Calculated properties

α-cristobalite SiO2(101) with 4.9 single silanols per nm², band of the skeletal bend at N bonded to two C and Mo (mixed with the Mo-N stretch of N bonded to two C and Mo; one mode per cell) at the reacting site after the step O-H* + Mo(NtBu)2(NMe2)2 → O-Mo(NtBu)2(NMe2)* + HNMe2, 1.6 nm² cell by DFT-PBEsol (remark: not checked against measurements; the product may have lower forms) => IR intensity per cell from the dynamic dipole normal to the surface 0.5 km/mol
zircon (ZrSiO4), P_Si–Va_Zr complex, charge 0, spin 1/2, about C1 symmetry, nucleus: Si with 4 O at 1.63 Å, 3.46 Å from the atom with the most spin by r²SCAN on HSE06 geometries (remark: this charge is never the stable one) => N↑ − N↓ in the atom's Voronoi cell 0.000 electrons
O3(ads) on β-Si3N4(10-10), surface termination 4.5 NH2/nm² + 4.5 NH/nm², coverage 0.76 per nm², intact by RPBE-D3//r²SCAN+rVV10 (remark: not checked against measurements; the gap nearly closes, so it's sensitive to the cell and method; at best metastable, as a reacted form is lower in r2SCAN+rVV10) => adsorption energy, negative when adsorption is favourable -0.67 eV
amorphous InZnO_x (In/Zn = 5/1), O atom (neighbours Zn at 1.94 Å (which has 4 O), Zn at 1.98 Å (4 O), In at 2.21 Å (6 O), In at 2.26 Å (5 O); 2.57 Å from the defect) at interstitial H (charge -1; as H on metal; nearest metals Zn at 1.7 Å, In at 2.0 Å, Zn at 2.5 Å, Zn at 3.2 Å and In at 3.3 Å) by r²SCAN ΔSCF (remark: not checked against measurements; a learned potential made the glass; usually not the lowest form at this charge; without the cell's charged background, about 0.2 eV higher per unit of positive charge) => O 1s XPS binding energy shift vs. the mean over O atoms in the defect-free film -0.25 eV
monoclinic arsenic(III) selenide (P2_1/c, #14), Au_As center, on the 4e site with 3 Se neighbours at a mean 2.43 Å, with the pure elements as reservoirs by r²SCAN+rVV10 with HSE06 band edges (remark: not checked against measurements) => formation energy (E_F = E_g/2) 1.36 eV, q minimizing the formation energy E_f(q) at E_F = E_g/2 above the VBM -1 e
molybdenum disilicide (MoSi2) (I4/mmm, #139), free-standing (101) nanofilm (thickness 1.19 nm), 12 atomic layers, both faces Si-terminated and cut 0.99 Å above the next Mo layer, with 7.4 H atoms/nm² adsorbed in an ordered layer on the top face, 300 K, current along [010] by PBEsol on rescaled r²SCAN geometries (remark: not checked against measurements) => conductance per unit width in the ballistic limit 5.24 G₀/nm, specific ballistic conductance G_b/A 0.343 ×10¹⁵ S/m², ballistic conductance per area normalized to the bulk value 2.92, electrical conductivity normalized to the bulk value for the same constant relaxation time 1.86, ballistic conductance relative to the clean film along the same crystal direction 0.692
fluorinated monoclinic ZrO2(-111) with 18.0 × 10¹⁴ F atoms/cm², recoil ejection of ZrF from the surface, kick along the outward normal to the group ZrF as a whole, which has 3 Zr-O and 4 Zr-F bonds to the surface and whose Zr lies 1.80 Å below the highest atom, 1.33 nm² cell at 0 K, one trajectory after a recoil of 15.45 eV by r²SCAN molecular dynamics => ejection angle from the surface normal as the ZrF3 clears the surface 16 °, translational kinetic energy of ZrF3 parallel to the surface at the moment of escape 0.29 eV, ro-vibrational KE of ZrF3 upon detachment from the surface 0.87 eV, kinetic energy E_k of the slab as the ZrF3 comes free of the surface 2.41 eV, displacement of the most displaced slab atom as the departing ZrF3 clears the surface 1.58 Å
amorphous InZnO_x (In/Zn = 1/2), O atom (bonded to 2 In and 1 Zn; 3.03 Å from the defect) at interstitial H (charge -1; as a hydroxyl; nearest metals Zn at 2.4 Å, In at 2.5 Å, Zn at 2.6 Å, In at 2.7 Å and Zn at 2.7 Å) by DFT-r2SCAN (remark: such values missed their lab check; a learned potential made the glass; it may ionize in a larger cell; metals trap two of the electrons, and in HSE06 such forms are almost never as stable as charge +1) => ¹⁷O NMR quadrupolar coupling parameter C_Q 2.72 MHz, asymmetry η_Q of the quadrupole coupling tensor 0.70
Ru(CH2CHCHCH2)(PhEt) adsorbed on Ru(0001) precovered with 0.6 PhEt per nm², 1.59 nm² cell, PhEt: ethylbenzene by r²SCAN+rVV10//rev-vdW-DF2 (remark: the same calculation in rev-vdW-DF2 missed its lab check on clean surfaces; a bond is so stretched that an adsorbate may be little more than its pieces) => adsorption energy difference from the bare surface (positive if weaker) 0.49 eV
atomic N adsorbed on 4H-SiC(000-1), with one H on each top C atom, coverage 1.02 per nm² by r²SCAN+rVV10 (remark: a bond of the surface opens) => surface distortion energy 5.77 eV, ΔE_int of the deformed adsorbate and slab -7.92 eV, nonlocal vdW term of the adsorption energy -0.10 eV, zero-point energy change upon adsorption (ΔZPE) 0.13 eV, maximum harmonic frequency of the adsorbate 1277 cm⁻¹
clean Al(100) surface after uptake of 0.8 Br atoms/nm², 1.27 nm² cell by r²SCAN+rVV10 => broken back-bond count per simulation cell 0
otherwise hydrogen-terminated Ge(001) 2x1 surface, reaction Ga(C2H5)2* → GaH(C2H5)* + C2H4(g) (β-hydride elimination; the group's β H atom goes to the Ga atom that bore the alkyl) at the two atoms of one dimer (Ge-Ga(C2H5)2 and Ge-H), 2.56 nm² cell by HSE06-D3(BJ)//r²SCAN+rVV10 (remark: not checked against measurements) => energy of reaction to the separated products 1.61 eV, surface reaction energy excluding product desorption 0.99 eV, energy cost of desorbing the gaseous product from the surface 0.61 eV
amorphous phase of In-Ga-Zn-O with 1:4:1 cation stoichiometry, O vacancy holding one H (charge 0; as H on metal; the missing O was bonded to 1 In, 1 Ga and 1 Zn; nearest metals In at 1.9 Å, Ga at 1.9 Å, Zn at 2.3 Å, Ga at 3.5 Å and Ga at 3.7 Å) by LAK on r²SCAN geometries (remark: not checked against measurements; a learned potential made the glass; it may ionize in a larger cell; this form is never the stable one in HSE06) => rms EPR linewidth ΔB_rms (whole pattern, In, Ga and H hyperfine structure) 628.3 mT, standard deviation of the full EPR spectrum due to In, Ga and H hyperfine splittings excluding the largest-contributing nucleus 89.2 mT, spin PR (fraction of the ~170-atom supercell) 0.050
fluorinated bixbyite In2O3(111), with 3.4 F per nm², ligand transfer F* + Al(CH3)3 → CH3* + AlF(CH3)2, which hands CH3 to a top In atom (originally bonded to 3 O and 3 F; already with 1 CH3 in place of as many F), 1.78 nm² cell by r²SCAN+rVV10 (remark: this method missed its lab check on barriers; a higher saddle may lie on the way; other bonds change too; the barrier may be largely the molecule's release from another site) => energy of the TS referenced to the separated reactants -0.40 eV, barrier for the reverse step, starting from the adsorbed products 2.30 eV
Mo(110) covered by a half-monolayer O adlayer in threefold hollows, (2×1) periodicity, one impact of a neutral 50 eV Ar atom, incident along the normal, on a line that passes 0.97 Å from Mo 0.1 Å below the top and 1.70 Å from Mo at the top, slab at 0 K, depths below the host's highest atom, negative above it by r²SCAN molecular dynamics (remark: one trajectory, not a mean) => E_kin of the slab at 23 fs 5.72 eV, E_kin of the slab at 32.4 fs 23.71 eV, E_kin of the slab at 60 fs 22.18 eV, E_kin of the slab at 73.2 fs 21.52 eV, E_kin of the slab at 86.1 fs 17.72 eV, E_kin of the slab at 111.7 fs 10.61 eV
gallium(III) nitride (GaN) (P6_3mc, #186), ordered Sc-for-Ga substitution (1 per 4 Ga sites), wurtzite structure, neutral Ga3ScN4 cell of symmetry P3m1, Sc fills whole (0001) planes, in shear on (10-10) along [-12-10], other stresses relaxed by DFT-r2SCAN (remark: a metastable form, as the cell has a lower one with no load) => deformation energy (21% strain in shear) 132.8 meV/atom, deformation energy (23.1% strain in shear) 154.7 meV/atom, deformation energy (24.5% strain in shear) 169.3 meV/atom, deformation energy (26.2% strain in shear) 187.3 meV/atom, deformation energy (28% strain in shear) 204.9 meV/atom
gas-phase dissociative electron attachment e⁻ + SiCl3(iPr-amd) → SiCl2(iPr-amd)⁻ (rearranged) + Cl, iPr-amd: N,N'-diisopropylacetamidinato by r²SCAN-D4//ωB97X-D3(BJ) (remark: not checked against measurements) => thermochemical onset at 0 K 2.48 eV
F⁻-mediated splitting of Zr(OH)3-OZr(OH)3 (ZrO2 model cluster) at its Zr–O bond under aqueous conditions, 1 further explicit water, etchant at 1 mol/L, a path on which the metal first binds the new group by ωB97M-V/SMD//B3LYP-D4 (remark: this method missed its lab check; the metal has fewer neighbors than in many solids, so may react far more easily than its film; the metal may hold too few waters; with so few waters the barrier may be far off; ωB97M-V's barriers on metals are below measured ones; forms with a further bridge, which can be much lower, were left out) => gas-phase electronic energy component of the Gibbs free energy of activation at 25 °C 39.2 kJ/mol, solvation part of ΔG_act (continuum model, T = 25 °C) 15.0 kJ/mol, ΔZPVE term in ΔG‡ (25 °C) 1.5 kJ/mol, thermal enthalpy term ΔH‡_therm of the Gibbs energy of activation at 25 °C -4.9 kJ/mol, entropic component of the activation free energy (−TΔS, 25 °C) 10.5 kJ/mol
amorphous In-Ga oxide (In:Ga = 1:2), Ga atom (bonded to 4 O; 2.62 Å from the defect) at interstitial H (charge -1; as H on metal; nearest metals In at 1.8 Å, Ga at 1.9 Å, Ga at 2.6 Å, In at 2.7 Å and Ga at 3.2 Å) by HSE06 on r²SCAN geometries (remark: such values missed their lab check; a learned potential made the glass; usually not the lowest form at this charge) => ⁷¹Ga quadrupole coupling constant (C_Q) 22.3 MHz
decomposition of CHC* to C2* + H* on Ru/Si-terminated RuSi(110) in the CsCl structure type, preloaded with 14.4 Si/nm², 0.97 nm² cell by harmonic transition-state theory on optB88-vdW//rev-vdW-DF2 (remark: the same calculation in rev-vdW-DF2 missed its lab check on clean surfaces' barriers; an adsorbed state may be short-lived; the barrier may be too high, as the path starts above the reactants' lowest state; the surface itself rearranges) => log10(k_1/s⁻¹), forward step, T = 200 °C -5.2, log10(k_1/s⁻¹), forward step, T = 300 °C -1.9, log10(k_1/s⁻¹), forward step, T = 400 °C 0.5
WC (P-6m2), Cd on C's site, rich limits set by the pure elements or spontaneous vacancies, ignoring other compounds by DFT-r2SCAN (remark: not checked against measurements) => defect formation energy of dissolved Cd, W-rich chemical potentials, bulk Cd reference 10.92 eV, defect formation energy of dissolved Cd, C-rich chemical potentials, bulk Cd reference 11.38 eV
amorphous In-Ga oxide (In:Ga = 1:5), O atom (bonded to 1 In and 2 Ga; 2.52 Å from the defect) at interstitial H (charge -1; as H on metal; nearest metals In at 1.7 Å, Ga at 2.3 Å, Ga at 2.7 Å, Ga at 2.9 Å and Ga at 3.0 Å) by DFT-r2SCAN (remark: such values missed their lab check; a learned potential made the glass; usually not the lowest form at this charge; includes a lasting rearrangement of the glass; the sign means little, as η is near 1) => ¹⁷O NMR quadrupolar coupling parameter C_Q -5.03 MHz, asymmetry η_Q of the quadrupole coupling tensor 0.96
surface reaction NH2* + O* ⟶ NH* + OH* over a ZrSi2(021) slab with Si termination, in the c < a < b axis setting by rev-vdW-DF2 => d_TS(N-H), breaking bond 1.50 Å, H-O bond length in the transition state (forming bond) 1.14 Å, imaginary frequency of the transition state (magnitude, rigid slab) 629 cm⁻¹, Q_ads^TS (Bader, net) -2.13 e, ZPE correction to the forward barrier -0.13 eV
low-density a-InGaZnO4 (ρ = 5.24 g/cm³), In atom (neighbours O at 2.03, 2.03, 2.13, 2.14 and 2.63 Å; nearest metal In at 3.36 Å; 5.6 Å from the defect) at an O vacancy holding one H (charge 0; as H on metal; the missing O was bonded to 2 Ga and 1 Zn; nearest metals Ga at 1.8 Å, Ga at 1.8 Å, In at 3.0 Å, Zn at 3.1 Å and Zn at 4.0 Å) by HSE06 on r²SCAN geometries (remark: a learned potential made the glass; this form is never the stable one in HSE06) => s-orbital spin population in the atom's PAW sphere 0.001 electrons, l = 1 projected spin population in the atom's PAW augmentation sphere 0.000 electrons, d-projected spin population within the atomic PAW sphere 0.000 electrons
O interstitial near the amorphous Al2O3/amorphous InGaZnO4 interface, 3.0 Å into the amorphous InGaZnO4 from interface 2, bonded to 1 In + 1 O + 1 Zn at charge 0, bonded to 1 Al + 2 In + 1 Zn at charge -2 by HISS (remark: one site in one model; shallow levels aren't counted; includes a wider rearrangement of the stack; its depth differs with its charge) => stable charge state at the VBM of amorphous InGaZnO4 0.00 e, q at E_F = E_CBM of amorphous InGaZnO4 -2 e
one NH3 molecule on free-standing monolayer h-BN with a 16-atom hole (four rings, fused as in pyrene) whose 10 rim atoms each carry one H, the relaxed defect's two sides differ, and one is called the upper, at the transition state for passing through by HSE06-D3(BJ) on r²SCAN+rVV10 geometries => computed HOMO–LUMO gap at the Γ point in a periodic sheet of 122 atoms 5.64 eV
the reaction HCHO* → CH2* + O* on Al/Ru-terminated RuAl(110) by harmonic transition-state theory on r²SCAN+rVV10//rev-vdW-DF2 (remark: the same calculation in rev-vdW-DF2 missed its lab check on barriers; the slab's lower magnetic state isn't used) => log10(k_1/s⁻¹), forward step, T = 200 °C 5.6, log10(k_1/s⁻¹), forward step, T = 300 °C 6.9, log10(k_1/s⁻¹), forward step, T = 400 °C 7.9, log10 of the reverse rate coefficient in s⁻¹ per surface site at 300 °C, for unit coverages of the reacting species -1.2, log₁₀ of the surface reaction probability per collision from the gas phase at 300 °C 0.0
the reaction 2 Co(iPr-dad)2(g) + SiHCl3(g) → Co2Si(s) + 21/2 C2H4(g) + 8 HCN(g) + 3 CH4(g) + 3 HCl(g), iPr-dad: 1,4-diisopropyl-1,4-diazabutadiene by RPBE//rev-vdW-DF2 (remark: this method missed its lab check, putting depositions too far uphill) => ΔE_el for the reaction 12.77 eV, reaction free energy at 200 °C with each gas at 1 bar -5.67 eV, reaction free energy at 300 °C with each gas at 1 bar -9.09 eV, reaction free energy at 400 °C with each gas at 1 bar -12.47 eV
clean NiAl(110) surface, ordered monolayer of the phosphonic acid C12H27O3P (R-PO(OH)2 → RPO3* + H2, R = dodecyl), 4.33 molecules per nm², 1 per cell by rev-vdW-DF2 => number of tail bonds in the gauche conformation 0 per cell, average number of bonds formed with the substrate 4 per molecule, mean O_ads–Al_surf bond length 1.90 Å, adsorbate–surface O–Ni bond length 2.09 Å
additional Ar atom in a-Ti35Al15N50, in one cell, at the highest saddle of the easiest endless path, with nearby atoms Ti 2.20, Al 2.32, Ti 2.33, N 2.41 Å away, without zero-point energy by DFT-r2SCAN (remark: not checked against measurements; for H in metallic glasses such barriers are mostly above the measured ones; a learned potential made the glass) => permeation activation energy E_perm per argon atom, from the gas phase 7.76 eV
amorphous GaZnO_x (Ga/Zn = 2/1), Ga atom (bonded to 4 O; 3.56 Å from the defect) at an O vacancy holding one H (charge +1; as H on metal; the missing O was bonded to 2 Ga and 1 Zn; nearest metals Ga at 1.6 Å, Zn at 2.4 Å, Ga at 2.4 Å, Ga at 3.1 Å and Ga at 3.1 Å) by DFT-r2SCAN (remark: such values missed their lab check; a learned potential made the glass) => ⁷¹Ga quadrupole coupling constant (C_Q) 25.7 MHz, asymmetry η_Q of the quadrupole coupling tensor 0.76
adsorbate-free β-Ga2O3(010), Cl atom (bonded to 2 Ga of the surface; one of 2 alike) of reacted SiCl4 (split into Cl2Si (on O) and 2 × Cl (on Ga)), coverage 0.73 per nm² by HSE06 ΔSCF on r²SCAN+rVV10 geometries (remark: not checked against measurements; the surface is metastable, as it has a lower form; other products may be lower) => Cl 2p3/2 core-level shift (CLS) from the line of Cl bound to Si in gas-phase SiCl4 -1.29 eV